Calculated properties

Calculations on an In atom (neighbours O at 2.12, 2.12, 2.20, 2.23, 2.27 and 2.30 Å; nearest metal Zn at 2.83 Å) in amorphous In-Ga-Zn oxide (In:Ga:Zn = 5:1:6) (defect-free, quenched sample 5) with LAK ΔSCF on r²SCAN geometries (remark: not checked against measurements; a learned potential made the glass) yield an In 3d binding energy relative to the average for indium in the defect-free film of -0.13 eV.
Calculations on Y at the Hf position in o-HfO2 (Pca2_1) (charge +1, spin 1, about C1 symmetry, nucleus: O with 3 Hf at 2.06 to 2.30 Å and 1 O at 2.32 Å, 2.81 Å from the atom with the most spin) with HSE06 (remark: a lower, rearranged state exists; the defect's images may have set the spin's place; the electron may be partly the host's own) yield a p-orbital spin population in the atom's PAW sphere of 0.310 electrons.
With r2SCAN, we obtain for BAs (F-43m) with 3.12% of the As atoms replaced by O (1.1×10²¹ cm⁻³) (periodic array of neutral dopants, at the undoped r2SCAN lattice, site symmetry mm2, no spin-orbit coupling) (remark: not checked against measurements; another form is close in energy, and other methods may prefer it) a calculated mean energy of the second-lowest majority-spin impurity band in the gap above the valence band edge of 0.74 eV, a calculated bottom of the second-lowest in-gap impurity band in the majority-spin channel, referenced to the valence band maximum of 0.56 eV, a calculated maximum energy of the second-lowest majority-spin in-gap impurity band above the VBM of 0.94 eV, a fractional occupancy of the second-lowest impurity band in the band gap, majority spin of 0.0 %, a share on O of the second-lowest majority-spin impurity band in the gap of 4 % and a proportion of the second-lowest in-gap impurity band localised on the neighbours of O (majority spin) of 51 %.
With r²SCAN+rVV10, we obtain for the etch step *Ga + *AsH2 + HF(g) → *Ga-F + AsH3(g) (HF turning AsH2 into AsH3; once the site has reacted with 2 HF) on unpassivated GaAs(110) surface (1.35 nm² cell) a change in outward dipole moment per cell from the initial surface to the transition state of 0.29 e Å and a dipole moment change Δμz per cell (z pointing out of the surface, after minus before the step, any volatile product removed) of -0.09 e Å.
Calculations on an O atom (bonded to 1 Ga and 3 Zn; 3.29 Å from the defect) at interstitial H (charge -1; as a hydroxyl; nearest metals Zn at 2.4 Å, Ga at 2.4 Å, Ga at 2.6 Å, Ga at 2.8 Å and Zn at 3.1 Å) in amorphous multicomponent oxide with In, Ga and Zn cations in a mole ratio of 1:3:6 with HSE06 on r²SCAN geometries (remark: such values missed their lab check; a learned potential made the glass; metals trap two of the electrons, and in HSE06 such forms are almost never as stable as charge +1) yield a NQCC C_Q for ¹⁷O of 2.61 MHz.
With r²SCAN+rVV10, we obtain for a bilayer of SnSSe (Se-Sn-S from the bottom) on HfSe2 in AbC CaB stacking (sites lettered from the bottom, anions in capitals, strained to a common lattice) (remark: not checked against measurements) a total energy referenced to the AbC AbC stacking order of 77.01 meV per unit cell, a van der Waals gap (distance between facing atomic planes) of 3.780 Å and an electrostatic potential difference (vacuum above minus vacuum below) of -226.9 mV.
Calculations on the Hf–O complex (Hf_Si–O_N) in beta-Si3N4 (charge 0, spin 1/2, on the N site with 3 Si at a mean 1.73 Å, about Cs symmetry, nucleus: Si with 1 O at 1.70 Å and 3 N at 1.70 to 1.75 Å, 2.96 Å from the atom with the most spin) with HSE06 (remark: this charge is never the stable one) yield a N↑ − N↓ in the atom's Voronoi cell of 0.015 electrons, a s-orbital spin population in the atom's PAW sphere of 0.001 electrons, a p-orbital spin population in the atom's PAW sphere of 0.001 electrons and a d contribution to the site's PAW-sphere spin magnetisation of 0.005 electrons.
With r²SCAN ΔSCF on r²SCAN+rVV10 geometries, we obtain for a surface Zn atom (bonded to H and 3 O; 1.2 Å below the adsorbate-free surface's top heavy atom) beside reacted trisilylamine (split into H8NSi3 (on O and Zn) and H (on Zn)) on hydroxylated wurtzite ZnO(0001), with 5.6 bridging OH per nm² (coverage 0.92 per nm²) (remark: its lab check passed, but had no case like this; the slab has an unscreened polarization field; the slab's own field lowers the top's lines by roughly 0.2 eV against the substrate's; other products may be lower) a binding energy offset of the zinc 2p3/2 photoemission peak from the substrate's own peak of 0.00 eV and a Zn 2p3/2 core-level shift excluding final-state screening, relative to the same line of the substrate of 0.23 eV.
Calculations on an O vacancy with added Cl near the interface of orthorhombic Hf0.5Zr0.5O2(100) on amorphous Al2O3 (0.7 Å into the amorphous Al2O3 from interface 1) with HISS (remark: one site in one model; shallow levels aren't counted) yield a stable charge across the gap of orthorhombic Hf0.5Zr0.5O2 of 1 e.
Calculations on Te at the S position in Zn4SeS3 (P-43m) (an ordered alloy) with HSE06 (remark: a further charge may be stable; a charge may not be stable) yield a most positive stable charge of 1 e and a lower end of the stable charge-state range of 0.00 e.
Calculations on gaseous NiI (name: nickel monoiodide) with binary-encounter-Bethe (BEB) theory on G0W0 levels//ωB97X-D3(BJ) (remark: not checked against measurements) yield a rate coefficient for ionization by electron impact (Maxwell–Boltzmann distribution, k_BT_e = 2 eV) of 5.5e-16 m³/s, a rate coefficient for ionization by electron impact (Maxwell–Boltzmann distribution, k_BT_e = 3 eV) of 3.4e-15 m³/s, a rate coefficient for ionization by electron impact (Maxwell–Boltzmann distribution, k_BT_e = 5 eV) of 1.7e-14 m³/s and a rate coefficient for ionization by electron impact (Maxwell–Boltzmann distribution, k_BT_e = 10 eV) of 7.2e-14 m³/s.
Calculations on the etch step (*Ge)(*GeF)GeF2 + HF(g) → (*Ge)GeF3 + *GeHF (HF breaking the Ge-Ge chain bond; once the site has reacted with 1 F2) on Ge(110) with a monolayer of F (one on each outermost Ge atom) (1.36 nm² cell) with HSE06-D3(BJ)//r²SCAN+rVV10 with a ωB97M-V cluster correction (remark: r2SCAN+rVV10 missed its lab check on barriers) yield an intrinsic activation barrier (referenced to the adsorbed reactants) of 1.62 eV, a transition-state energy relative to the separated reactants of 1.22 eV and a ΔE‡_rev of 1.70 eV.
Calculations on the reaction Rh(EtCp)(chd)* → Rh(chd)* + (EtCp)* on Rh(211) precovered with 7.9 NH per nm² (1.78 nm² cell, chd: 1,3-cyclohexadiene) with RPBE//rev-vdW-DF2 (remark: only an estimate, as no saddle converged; the reactant is unbound in this method, so this means little) yield an activation energy from the adsorbed reactant of 2.58 eV.
Calculations on 2H-MoSe2 (P63/mmc) with Sb on 2.08% of the Se sites (6.7×10²⁰ cm⁻³) (bulk layered crystal, periodic array of neutral dopants, at the undoped r2SCAN+rVV10 lattice, no spin-orbit coupling) with r²SCAN on r²SCAN+rVV10 geometries (remark: not checked against measurements; the sampled k-points may miss some valleys) yield an E_VBM − EF of the pure host at equal hole concentration with a homogeneous compensating background charge of 0.285 eV.
Calculations on the reaction Ge-S + HCl → Ge-Cl + H-S of one molecule with one Ge-S bond in vitreous GeS2 (mean over 3 typical bonds) with r²SCAN+rVV10 (remark: barely checked against measurements; a learned potential made the glass; probably about 0.2 eV too low, to judge by coupled cluster on molecules; at some sites a higher saddle may lie on the way) yield a relative TS energy ΔETS (w.r.t. the gas-phase reactant and guest-free glass) of 0.95 eV and a ΔE‡ relative to the molecule's lowest minimum beside the bond of 1.11 eV.
With HSE06, we obtain for the Cl–F complex (Cl_O–F_O) in corundum (Al2O3) (in its lowest form at each charge) (remark: not checked against measurements) a minimum principal component of the elastic dipole tensor, charge state -2, Fermi level at the valence band maximum (positive for expansion) of 23.7 eV, a P2 (principal elastic dipole components ordered P1 ≤ P2 ≤ P3, positive = expansive), q = -2, EF = E_VBM of 46.0 eV and a P_max(q = -2, EF = E_VBM), largest eigenvalue of the elastic dipole tensor (positive = expansion) of 67.7 eV.
Calculations on an extra Ir atom in organosilicate glass (SiCOH) with one methyl group to three Si (charge 0, mean over cells' lowest sites) with PBEsol on r²SCAN geometries (remark: not checked against measurements; the glass is a bond-switching model) yield a solution energy referenced to bulk Ir of 4.26 eV and an E_sol (ref. free Ir atom) of -4.11 eV.
Calculations on an ordered monolayer of the carboxylic acid C5H10O2 (R-COOH → RCOO* + ½ H2, R = butyl) on (110) face of bare copper (3.72 molecules per nm², 1 per cell) with rev-vdW-DF2 (remark: not checked against measurements) yield a work function Φ of the uncoated substrate of 4.73 eV.
With r2SCAN, we obtain for an O atom (bonded to 2 In and 2 Ga at 1.84 to 2.29 Å) in amorphous multicomponent oxide with In, Ga and Zn cations in a mole ratio of 2:3:1 (defect-free, quenched sample 6) (remark: such values missed their lab check; a learned potential made the glass) a NQCC C_Q for ¹⁷O of 3.87 MHz and a quadrupole asymmetry parameter η of 0.86.
With HSE06 on r²SCAN geometries, we obtain for an In atom (bonded to 6 O at 2.08 to 2.36 Å) in amorphous indium gallium oxide with an atomic In:Ga ratio of 1:5 (defect-free, quenched sample 4) (remark: such values missed their lab check, which had only other elements; a learned potential made the glass) a ¹¹⁵In NQCC (C_Q) of -146 MHz.
Calculations on the B–Mg complex (B_Si–Mg_Si) in low quartz (SiO2) (in its lowest form at each charge) with HSE06 (remark: energies and stresses disagree on it; not checked against measurements) yield a dε(-1/-2)/dP, referenced to the VBM of -76 meV/GPa and a shift per unit pressure of the (-1/-2) trap depth measured from the conduction band edge, EC − ET of 181 meV/GPa.
Calculations on crystalline Fe2(CO)6(Se2) (molecular crystal, space group P-1, 2 formula units per primitive cell) with rev-vdW-DF2 (remark: this method missed its lab check on differences between like compounds; this functional's sublimation energies depend on the pseudopotentials) yield a static energy of sublimation ΔE_sub, phonons and molecular vibrations excluded of 91.0 kJ mol⁻¹, a solid-to-gas enthalpy change at 298 K of 86.4 kJ mol⁻¹, an E_coh (relative to isolated molecules at the in-crystal geometry) of 92.6 kJ mol⁻¹ and a ΔE_relax (isolated molecule, crystal geometry → optimized geometry) of -1.6 kJ mol⁻¹.
Calculations on Hf on Al's site next to Li on Al's site in wurtzite AlN (P63mc) (charge 0, spin 1/2, about C1 symmetry, nucleus: Al with 4 N at 1.87 to 1.89 Å, 1.89 Å from the atom with the most spin, the higher in isotropic coupling's size of 2 such) with PBEsol on HSE06 geometries yield a ²⁷Al quadrupolar coupling constant of 3.36 MHz and a N↑ − N↓ in the atom's Voronoi cell of 0.000 electrons.
With r²SCAN+rVV10//rev-vdW-DF2, we obtain for the reaction Ti(CH3)(NH2)Cp2* → Ti(CH3)Cp2* + NH2* on N/Ti-terminated TiN(100) (remark: the same calculation in rev-vdW-DF2 missed its lab check; the barrier may be too low, as DFT didn't follow the whole path) an activation energy from the adsorbed reactant of 1.02 eV.